DFT results

1. Cu4O3 (I41/amd), -1.6% biaxial strain in the (110) plane: PBEsol (remark: doubtful) E_strained − E_unstrained 1.850 meV atom⁻¹, average in-plane normal stress (+ tensile, − compressive) -1.565 GPa
2. GeO4Ti (Cm): optPBE-vdW hole conductivity effective mass (directional harmonic mean) 4.640 m_0
3. Ni2Si2Ta (I4/mmm): WC formation energy per atom -0.55 eV per atom
4. CoGaMnTi (F-43m), -0.8% biaxial strain in the (001) plane: r2SCAN (remark: doubtful) net magnetic moment μ 1.07 μB per atom
5. ZrTiWTe6 (P-31c): HSE06 electronic density of states near the Fermi level (within about 0.4 eV) 0.433 states/eV per atom
6. BaCuH6Ti (F-43m), -0.5% uniaxial strain along [111]: PBEsol V/N 12.0 Å3/atom
7. omega-phase Ti: SCAN+rVV10 electronic density of states near the Fermi level (within about 0.2 eV) 0.869 states/eV per atom, mean Fermi velocity ⟨vF⟩ 2.182 10⁵ m/s
8. GeNi5Pb (P4/mmm): r2SCAN electronic density of states near the Fermi level (within about 0.2 eV) 0.236 states/eV per atom, Voigt–Reuss–Hill shear modulus 62.72 GPa, VRH-averaged elastic modulus E 167.1 GPa, C11 234.4 GPa, C12 130.0 GPa, C13 133.2 GPa
9. BeTe (F-43m), -2.4% uniaxial strain along [110]: HSE06 computed minimum direct band gap 4.157 eV, hole conductivity effective mass (directional harmonic mean) 0.275 m_0, E_strained − E_unstrained 4.680 meV atom⁻¹, axial stress under uniaxial loading (tensile positive) -2.848 GPa [measured: unstrained BeTe (F-43m): smallest direct gap 4.1 eV (298 K)]
10. CoNi3Ru4 (Imm2): BEEF-vdW electronic density of states near the Fermi level (within about 0.2 eV) 1.159 states/eV per atom, spin polarization near EF -3.08 %, largest local spin magnetic moment μ_spin 1.100 Bohr magnetons
11. As2SSe2 (C2/m), at 0.5 GPa: rev-vdW-DF2 V/N 22.6 Å3/atom
12. Br2GeSc2 (R-3m): r2SCAN+D3(BJ) (remark: doubtful: the gap is so narrow that the bands may be crossed or inverted) computed minimum direct band gap 0.756 eV
13. Mg2Pt3Sc2 (R-3m), -3% biaxial strain in the (0001) plane: SCAN+rVV10 electronic density of states near the Fermi level (within about 0.2 eV) 0.489 states/eV per atom, E_strained − E_unstrained 24.48 meV atom⁻¹, average in-plane normal stress (+ tensile, − compressive) -7.090 GPa
14. CsK2AsO4 (I-42m), -0.5% uniaxial strain along [110]: PBEsol electron band mass 0.43 m_0
15. Hg4SSeTe2 (Ama2): HSE06 (remark: doubtful: it includes the strain energy of another functional's geometry) ΔE vs. I-42m order -6.740 meV atom⁻¹
16. Cu3IrNb2 (P6_3/mmc): MACE-MPA-0 (machine-learned potential) V/N 14.3 Å3/atom
17. Gd2InZn2 (P4/mbm): PBEsol mass per unit volume 8.357 g/cc, mean NN distance 2.757 Å, a-axis length 7.098 Å, c-axis lattice parameter 4.417 Å, average distance from the Zn site to its first coordination shell 2.489 Å
18. HfPd8 (I4/mmm): AM05 V/N 14.9 Å3/atom
19. Bi3Pd8SbSr4 (Fmm2), -1.5% biaxial strain in the (010) plane: r2SCAN V/N 24.0 Å3/atom
20. BrCrTe (C2/m): rVV10 computed bandgap 0.41 eV
21. TiOF (P41212): r2SCAN a-axis length 4.833 Å, c-axis lattice parameter 5.892 Å, mass per unit volume 3.999 g/cc, mean NN distance 1.930 Å [measured: TiOF (rutile, P42/mnm): density 4.22 g/cm³ (X-ray density, X-ray cell)]
22. Mn3PbGe2 (P6/mmm): LDA C13 85.20 GPa, C33 266.3 GPa, C44 86.24 GPa, largest local spin magnetic moment μ_spin 1.871 Bohr magnetons, Ku -1.608 MJ/m³, atomic orbital magnetic moment (most magnetic element) 0.021 Bohr magnetons
23. Ag7Cu (I4/mmm): SevenNet-l3i5 (machine-learned potential) bulk elastic modulus 98 GPa
24. Ga2SSb2Se5 (Cm): vdW-DF-C09 (remark: doubtful: the gap is so narrow that the bands may be crossed or inverted) computed minimum direct band gap 0.494 eV
25. Fe3Co3PdNi5 (Pmm2), at 12 GPa: PBEsol net magnetic moment μ 1.36 μB per atom
26. C2Cl6Zn (P2_1/c), at 2 GPa: LDA electron band mass 1.01 m_0
27. F2Xe (I4/mmm), at 4 GPa: HSE06+D3 computed minimum direct band gap 4.127 eV
28. o-HfO2 (Pca2_1), -0.75% uniaxial strain along [001]: B1WC computed bandgap 5.82 eV [measured: unstrained HfO2 (phase not stated): band gap 5.8 eV]
29. C6H16O14 (P-1): G0W0+BSE EB of the lowest-lying direct exciton 1.197 eV, index of refraction n at a wavelength of 589 nm accounting for electron-hole attraction 1.602
30. GeS2 (P4_2/nmc): rVV10 hole conductivity effective mass (directional harmonic mean) 1.229 m_0
31. Cu2La3Zn4 (C2/m), +1.2% shear strain between [100] and [010]: PBEsol electronic density of states near the Fermi level (within about 0.2 eV) 0.765 states/eV per atom, E_strained − E_unstrained 0.252 meV atom⁻¹, shear stress component 0.319 GPa
32. MnFePtNi (Pmmm): PET-OMat-S (machine-learned potential) V/N 11.9 Å3/atom